compound & symmetry & system & functional & remark & result \\
\hline
ScFe2Pt9 & P4/mmm & - & PBEsol+DMFT & not the ground state & highest long-lived on-site d-electron moment in the paramagnetic (PM) phase 2.922 Bohr magnetons; maximum short-time (τ = 0) d-shell moment 3.053 Bohr magnetons \\
MgZrAuAg & F-43m & Hf-for-Zr substitution, on 1 of 8 sublattice sites & PBEsol & - & density of states within about 0.4 eV of the Fermi energy 0.478 states/eV per atom \\
Rb$_2$TeN$_2$ & C2/c & neutral vacancy on the Rb sublattice, 30-atom cell, μ$_i$ = μ$_i$(pure element) & r²SCAN & - & formation enthalpy 2.94 eV \\
V$_4$InC$_2$Sb & P-6m2 & Hg-for-In substitution, on 1 of 4 sublattice sites & r²SCAN & - & substitution energy E$_{sub}$ 0.33 eV \\
Ca2Mg2Cu & R-3m & - & PBEsol & - & density of states within about 0.2 eV of the Fermi energy 0.572 states/eV per atom; modulus of rigidity (Hill average) 18.52 GPa; polycrystalline Young's modulus (Hill) 46.84 GPa; C$_{11}$ 70.28 GPa; C$_{12}$ 21.69 GPa; C$_{13}$ 12.54 GPa \\
Sr5AgO6 & C2/m & neutral O vacancy (site 1 of 2), 36-atom cell, from the pure elements & PBEsol & - & formation enthalpy 2.18 eV \\
Si$_2$GeSn & P2/m & (100) facet, slab thickness 6.7 Å, H-passivated & r²SCAN & - & E$_{vac}$ − E$_{VBM}$ 4.44 eV \\
Sc$_4$MnCu$_3$ & Pmmm & - & PBEsol & - & magnetic moment 0.17 Bohr magnetons per atom \\